{"compound": "1.85 at.% In-substituted Ge (Fd-3m, impurity density 8.1×10²⁰ cm⁻³)", "system": "non-SOC calculation, ordered array of neutral impurities, host at its undoped r2SCAN lattice constants, conduction band edge defined at L", "method": "HSE06 on r2SCAN geometries", "remark": "not checked against measurements", "band velocity relative to the undoped band's (corrected for the array's band folding, at the Fermi surface)": 1.01, "spectral weight kept by the unfolded band (at the Fermi surface) [%]": 85, "share of the band on In (at the Fermi surface) [%]": 6.1, "share of the band on the replaced atom before doping (at the Fermi surface) [%]": 1.9}
{"compound": "Ni(CH2CHCH2)2(ads) → Ni(CH2CHCH2)(CH2CCH2)(ads) + H(ads) on Ni-terminated δ-Ni2Si(100) (axes b < a < c)", "method": "rev-vdW-DF2", "C-H distance in the transition state (breaking bond) [Å]": 1.90, "magnitude of the transition state's imaginary frequency (rigid slab) [cm-1]": 447, "net Bader charge on the adsorbate in the transition state [e]": -0.58, "zero-point correction to the forward barrier [eV]": -0.14}
{"compound": "CF2CCHC(CF2)OH adsorbed on Al-terminated theta-CuAl2(001)", "method": "detailed balance with unit sticking on r2SCAN+rVV10//rev-vdW-DF2", "remark": "the same calculation in rev-vdW-DF2 missed its lab check on binding energies; some starts fell apart, so it may be short-lived", "log10 of the desorption rate constant in s⁻¹ (200 °C)": -16.0, "log10 of the desorption rate constant in s⁻¹ (300 °C)": -9.6, "log10 of the desorption rate constant in s⁻¹ (400 °C)": -5.2}
{"compound": "diamond-cubic germanium", "system": "N–vacancy pair, total magnetic moment 1 μB for q = -2 and 0 μB for q = -3", "method": "HISS", "remark": "such values missed their lab check", "vertical emission energy if radiative (electron capture at charge -2) [eV]": 0.08, "vertical photoionization energy (electron release from charge -3) [eV]": 0.34, "vertical emission energy if radiative (hole capture at charge -3) [eV]": 0.72, "vertical photoionization energy (hole release from charge -2) [eV]": 0.98}
{"compound": "amorphous In-Ga-Zn-O (In:Ga:Zn = 1:3:2)", "system": "sample 7, generated by quenching, no defect introduced", "method": "r2SCAN ΔSCF", "remark": "such values missed their lab check; a learned potential made the glass", "change in the mean binding-energy difference O 1s less In 3d (relative to crystalline In2O3) [eV]": 0.24, "change in the mean binding-energy difference O 1s less Ga 2p (relative to crystalline β-Ga2O3) [eV]": -0.15, "change in the mean binding-energy difference O 1s less Zn 2p (relative to crystalline ZnO) [eV]": -0.17}
{"compound": "a-SiO2 with an OH site density of 4.1 sites/nm²", "system": "reaction [C6H5N]H* + MoO2Cl2 → [C6H5N]MoO2Cl* + HCl at a full inhibitor layer of aniline (bound by aniline + OH* → C6H6N* + H2O; 3.4 per nm²), 1.45 nm² supercell, gas pressure 10 Pa", "method": "transition-state theory on HSE06-D3(BJ)//r2SCAN+rVV10", "remark": "not checked against measurements; one patch of a glass that a learned potential made; the slab has a lower form; with estimated vibrations", "log10 of the rate constant of the reaction from the adsorbed state in s⁻¹ (400 °C)": -1.0}
{"compound": "As-doped 2H-MoSe2 (P63/mmc, 6.25% of Se sites substituted, 2.0×10²¹ cm⁻³)", "system": "bulk layered structure, periodically repeated neutral impurities, r2SCAN+rVV10 lattice of the pure host, spin-orbit coupling not included", "method": "HSE06 on r2SCAN+rVV10 geometries", "remark": "this method missed its lab check", "optical effective mass along c (undoped host with as many holes in rigid bands) [m_e]": 1.57, "optical effective mass perpendicular to c (undoped host with as many holes in rigid bands) [m_e]": 0.816}
{"compound": "the gas-phase ligand exchange Co(CH2CHCH2)(CO)3 + SiH2Cl2 → CoCl(CO)3 + SiH2ClCH2CHCH2", "method": "PBE0-D3(BJ)//ωB97X-D3(BJ)", "remark": "not checked against measurements; part of the path wasn't followed, so the barrier may be higher", "activation enthalpy at 298 K (from separated reactants, singlet path) [kJ/mol]": 126.5}
{"compound": "the reaction CH3C(C)C(C)CHCHCC* → CH2C(C)C(C)CHCHCC* + H* on Ru(0001)", "method": "optB88-vdW//rev-vdW-DF2", "remark": "the same calculation in rev-vdW-DF2 missed its lab check", "activation barrier from the adsorbed reactant [eV]": 0.89}
{"compound": "SrAl2Si2", "space_group": "P-3m1", "system": "r²SCAN geometry", "method": "LAK + Boltzmann transport with a constant mean free path", "remark": "not checked against measurements; its Fermi surface is small, so slight doping could change this greatly", "transverse orbital magnetoresistance Δρ/ρ (averaged over three axes, with field times mean free path at 100 T nm) [%]": 8.5, "transverse orbital magnetoresistance Δρ/ρ (averaged over three axes, with field times mean free path at 1000 T nm) [%]": 340, "longitudinal orbital magnetoresistance Δρ/ρ (averaged over three axes, with field times mean free path at 100 T nm) [%]": 2.3, "longitudinal orbital magnetoresistance Δρ/ρ (averaged over three axes, with field times mean free path at 1000 T nm) [%]": 20}
{"compound": "bare Co(0001)", "system": "Cl atom (in Cl2Si; bonded to Si, and to Co of the surface) of reacted SiHCl3 (split into Cl2Si (on Co), H (on Co) and Cl (on Co)), coverage 1.19 per nm²", "method": "r2SCAN+rVV10", "remark": "other products may be lower", "bond length Cl-Si [Å]": 2.17, "bond length Cl-Co (to the surface) [Å]": 2.54, "height above the adsorbate-free surface's top heavy atom [Å]": 2.6}
{"compound": "gas-phase dissociative electron attachment e⁻ + Se(OEt)2 → Se(OEt) + OEt⁻", "method": "ωB97M-V//ωB97X-D3(BJ)", "remark": "not checked against measurements", "thermochemical threshold energy at 0 K [eV]": 0.79}
{"compound": "gas-phase dissociative electron attachment e⁻ + SiF3(hfac) → SiF3 + hfac⁻", "system": "hfac: hexafluoroacetylacetonato", "method": "B2GP-PLYP-D3(BJ)//ωB97X-D3(BJ)", "remark": "not checked against measurements", "thermochemical threshold energy at 0 K [eV]": 0.58}
{"compound": "wet-etch step in which aqueous OH⁻ breaks the Ga-As bond of the GaAs cluster model GaCl2(H2O)-AsH2", "system": "explicit solvation by 3 extra waters, 1 molar etchant, hydrolytic mechanism", "method": "LC-ωPBE-D3(BJ)/SMD//B3LYP-D4", "remark": "this method missed its lab check; the change with temperature is unreliable; the metal has fewer neighbors than in many solids, so may react far more easily than its film; the metal may hold too few waters; ωB97M-V's barriers on metals are below measured ones", "log10 of the Eyring rate per bond in s⁻¹ (80 °C, 1 mol/L of etchant)": -3.6}
{"compound": "the gas-phase protolysis RhCp(CO)2 + HI → RhI(CO)2 + CpH", "method": "ωB97X-D3(BJ)", "Rh-C distance (reacting bond in the first reactant) [Å]": 2.23, "Rh-C Mayer bond order (reacting bond in the first reactant)": 1.68, "Hirshfeld charge on the Rh in the first reactant [e]": 0.21, "H-I distance (reacting bond in the second reactant) [Å]": 1.61, "H-I Mayer bond order (reacting bond in the second reactant)": 0.99}
{"compound": "In substituting for one Co atom at a depth of 0.1 Å in Co/Si-terminated CoSi(100)", "system": "indium relaxes away from the ideal site", "method": "r2SCAN+rVV10 on rescaled rev-vdW-DF2 geometries", "remark": "the same calculation in rev-vdW-DF2 missed its lab check on pure metals; the slab may have a lower magnetic state; the clean slab may be magnetic", "substitution energy (In taken from gaseous InH3 minus 3/2 H2, Co returned to ferromagnetic solid Co) [eV]": -1.70}